First-principles data

DFT (PBEsol) predicts that a (111)-oriented surface of manganese germanide Mn3Ge (Pm-3m) (6.2 Å film) has a density of states within about 0.2 eV of the Fermi level of 1.372 states/eV per atom, a spin polarisation near the Fermi level of -0.56 % and a largest spin moment on one atom of 1.993 μB.

revTPSS predicts that a P atom occupying a Si lattice site (P_Si) (next to 3 Pb and 1 Si) in lead silicide PbSi3 (R3m) (1 in 21) (remark: doubtful) has a density of states within about 0.4 eV of the Fermi level of 0.185 states/eV per atom.

PBEsol+D3(BJ) predicts that a free-standing 2D crystal of black As (2 layers) (remark: doubtful) has a density of states within about 0.2 eV of the Fermi level of 0.041 states/eV per atom.

DFT (PBEsol) gives a free-standing 2D crystal of MoWReS5Se a formation energy of -0.69 eV/atom.

DFT (PBEsol) predicts that the Mn-Fe-Ni compound MnFeNi2 (Pmmm) (remark: not the ground state) has a density of states within about 0.2 eV of the Fermi level of 1.258 states/eV per atom, a mean Fermi velocity of 2.236 10⁵ m/s, a spin polarisation near the Fermi level of 39.14 % and a largest spin moment on one atom of 2.280 μB.

PBE+D3(BJ) predicts that a sheet of GeScSbSe4 (R3m) (1 layer) (remark: doubtful) has an electron affinity of 4.83 eV.

DFT (PBE) gives a Bi atom occupying a Te lattice site (Bi_Te) (3-fold site) in a sheet of Sb2Te3 (1 in 21) (remark: doubtful) a work function of 4.98 eV.

DFT (r2SCAN) gives the (11-20) surface of MgZnTe2 (P3m1) (4.4 Å film) a surface energy of 0.27 J/m2.

DFT (PBEsol) gives Sr2Au2PBi (Amm2) a lattice constant a of 8.507 Å, a lattice constant b of 4.597 Å, a lattice constant c of 7.982 Å, a density of 8.608 g/cm³, a mean distance to the nearest neighbour of 2.865 Å and a mean distance from P to its 3 nearest neighbours of 2.658 Å.

DFT-LDA predicts that a (010)-oriented orthorhombic BaCl2 surface (Pnma) (9.4 Å film) (remark: doubtful: it includes the strain energy of another functional's geometry) has a surface energy of 0.38 J/m2.

PET-MAD-S 1.6 (machine-learned potential) gives ZrSnS4 (Imma) a bulk modulus of 43 GPa.

DFT (PBE) predicts that V3C2F (P-4m2) has a density of states within about 0.4 eV of the Fermi level of 0.870 states/eV per atom, a spin polarisation near the Fermi level of 14.26 % and a largest spin moment on one atom of 0.654 μB.